| Crystal | Space group | Method | E_form [eV per atom] |
|---|---|---|---|
| hexagonal SnPdTi | P6_3/mmc | r2SCAN | -0.5 |
| triclinic CuCd2P2O8 | P-1 | r²SCAN+U | -2.0 |
| Sr2CaPt7Si2 | R-3m | r2SCAN | -1.0 |
| hexagonal Ni2FeLa | P6_3/mmc | r2SCAN | -0.2 |
| hexagonal Sn2Ga3PtY3 | P-62m | r2SCAN | -0.8 |
| triclinic Fe2BaTlBr8 | P1 | r²SCAN+U+rVV10 | -1.2 |
| La2Pt4Si3Sb | P-4m2 | r2SCAN | -1.1 |
| rhombohedral Al2Zn15Zr2 | R-3m | r2SCAN | -0.2 |
| monoclinic RhBa5I5 | C2/m | r²SCAN+rVV10 | -1.5 |
| hexagonal Ga3Ho | P6_3/mmc | r2SCAN | -0.6 |
| monoclinic C16H16BrNO4 | Cc | r²SCAN+rVV10 | -0.2 |
| monoclinic La6AsSe5 | C2/m | r²SCAN+rVV10 | -2.2 |
| orthorhombic GaMnMg14 | Amm2 | r2SCAN | 0.0 |
| tetragonal Pb2Sc2Ca2O | I4/mmm | r2SCAN | -1.5 |
| tetragonal GaBa3O5 | I4/mcm | r2SCAN | -2.5 |
| hexagonal SnHf4C3 | P6_3/mmc | r2SCAN | -1.0 |
| triclinic C15H17N3O2S | P-1 | r²SCAN+rVV10 | -0.1 |
| rhombohedral Ru4BiGd3O14 | R-3m | r2SCAN | -2.1 |
| trigonal PtMgSbO6 | P-31c | r2SCAN | -1.4 |
| tetragonal NiCoFe2N | P4/mmm | r2SCAN | -0.1 |
| Fr2RbYCl6 | Fm-3m | r²SCAN+rVV10 | -2.5 |
| C13H8ClNO4 | Cc | r²SCAN+rVV10 | -0.1 |
| triclinic C10H13Cl2NO4 | P-1 | r²SCAN+rVV10 | -0.4 |
| orthorhombic NpAgBaSe3 | Cmcm | r²SCAN+rVV10 | -1.7 |